First-principles data

PBEsol+D3(BJ) gives Ca₃S₂Te (P-3m1) an elastic Debye temperature of 374.6 K. r2SCAN meta-GGA predicts that NbSiAs (P4/nmm) has a density of states within about 0.2 eV of the Fermi level of 0.184 states/eV per atom, a Drude plasma energy (mean over directions) of 2.090 eV, a Drude plasma energy (in the basal plane) of 2.173 eV, a resistivity times mean free path, ρλ (mean over directions) of 53.56 10⁻¹⁶ Ω m² and a resistivity times mean free path, ρλ (in the basal plane) of 48.67 10⁻¹⁶ Ω m².